Calculated properties

crystal; system; method; remark; NQCC C_Q for ¹⁷O [MHz]; EFG tensor asymmetry
low-density amorphous InGaZnO₄ (5.24 g/cm³); "O atom (bonded to 2 In and 2 Zn; 3.60 Å from the defect) at an O vacancy holding two H (charge 0; as two H on metals; the missing O was bonded to 2 Ga and 1 Zn; nearest metals Zn at 1.7 Å, Ga at 2.0 Å, Ga at 2.7 Å, Zn at 2.8 Å and Zn at 3.5 Å)"; DFT-r2SCAN; "such values missed their lab check; a learned potential made the glass; includes a lasting rearrangement of the glass; the sign means little, as η is near 1"; -2.33; 0.96